DFT results

N on O's site near the interface of amorphous HfO2 on amorphous In3GaZn2O8, 0.5 Å into the amorphous In3GaZn2O8 from interface 1, at a site bonded to 1 Ga + 1 Hf + 1 Zn / HISS (remark: one site in one model; includes a wider rearrangement of the stack; not converged with the cell's size; the same calculation in HSE06 missed its lab check) / (+5/0) charge transition level above the a-In₃GaZn₂O₈ VBM 2.01 eV
N on O's site near the interface of amorphous Al2O3 on amorphous In3GaZn2O8, 6.9 Å into the amorphous In3GaZn2O8 from interface 1 / HSE06 hybrid DFT (remark: one site in one model; a metastable level; the glass itself may hold the carrier; includes a wider rearrangement of the stack; this method missed its lab check) / (+3/+2) charge transition level above the a-In₃GaZn₂O₈ VBM 1.85 eV / (+2/+1) charge transition level above the a-In₃GaZn₂O₈ VBM 1.94 eV / (+1/0) charge transition level above the a-In₃GaZn₂O₈ VBM 2.16 eV